alpha-LiUO<sub>2</sub>(AsO<sub>4</sub>), (011) slab | HSE06, with the vacuum from r²SCAN+rVV10 | EA (HSE06, most stable surface): 4.59 eV
Cu<sub>2</sub>ZnHfTe<sub>4</sub> (112) surface [#82] | r2SCAN (remark: may be polar) | surface energy σ: 0.3 J m-2
Hf2GeO6 [I41/a] | derived from HSE06, and from the study of self-trapping (r²SCAN, with the carrier's self-interaction removed), with any spin-orbit correction | computed energy gap, corrected for any spin-orbit coupling, minus the depth of the self-trapped electron state below the CBM: 3.65 eV
RhCuZn<sub>2</sub>Sb<sub>2</sub> [#122] | HSE06 | computed E<sub>g</sub>: 0.0 eV